crystal & case & functional & remark & result \\
\hline
amorphous HfO2 with 6.7 F per nm² & butanethiol adsorbed, 1.19 nm² cell & optB88-vdW//r2SCAN+rVV10 & not checked against measurements; includes a rearrangement of the surface; one patch of a glass that a learned potential made; the slab has a lower form & molecular adsorption energy (negative if bound) -1.40 eV \\
a-Si3N4 with 4.3 NH2/nm² and 4.3 NH/nm² & reaction N-H* + CoCp(CO)2 → N-Co(CO)2* + CpH (CoCp(CO)2 = dicarbonyl(cyclopentadienyl)cobalt), slab cell with a surface area of 1.16 nm² & HSE06-D3(BJ)//r2SCAN+rVV10 & r2SCAN+rVV10 missed its lab check on barriers; its edge-sharing tetrahedra may be unusually reactive; one patch of a glass that a learned potential made; the slab has a lower form & activation energy from the adsorbed state 1.71 eV; ETS relative to the separated reactants 0.89 eV \\